Simulation summary

Q: What does ωB97M-V//PBE0-D3(BJ) give for the gas-phase reaction BiH2(OSiMe3) → BiH + SiMe3(OH) (remark: not checked against measurements; spin-orbit coupling is treated only roughly)?
A: The reaction enthalpy at 298 K is 7.9 kJ/mol, the Gibbs energy of reaction at 298 K and 1 bar is -33 kJ/mol, the Gibbs energy of reaction at 500 K and 1 bar is -63 kJ/mol and the Gibbs energy of reaction at 700 K and 1 bar is -92 kJ/mol.

Q: What does r2SCAN+rVV10 give for the band of the O-H stretch of OH bonded to two Hf (one mode per cell) at the reacting site after the step O-H* + HfCl4 → O-HfCl3* + HCl on hydroxylated m-HfO2(001) with 7.6 bridging OH/nm² (computational cell 1.1 nm² in area) (remark: the product may have lower forms)?
A: The mean length of the stretching bonds is 0.961 Å and the Cartesian force constant between the bond's two atoms (along the bond) is 50.1 eV/Å².

Task: estimate the r2SCAN+rVV10 result for the reaction IiPr → C9H15N2* + H* (by C-H scission, with the H going to the surface's N; IiPr = 1,3-diisopropylimidazol-2-ylidene) on bare TiN(100) (1.16 nm² cell) (remark: crowded by its periodic images).
Answer: Bader charge of the reacting Ti atom at the transition state 1.85 e, Bader charge of the reacting N atom at the transition state -1.72 e, Bader charge of the reacting C atom at the transition state 0.07 e and Bader charge of the reacting H atom at the transition state 0.34 e

Task: estimate the r2SCAN-D4//ωB97X-D3(BJ) result for the gas-phase abstraction pathway from Al(CH3)2Cl + SiCl3 to Al(CH3)2 + SiCl4.
Answer: reaction enthalpy at 298 K 63.2 kJ/mol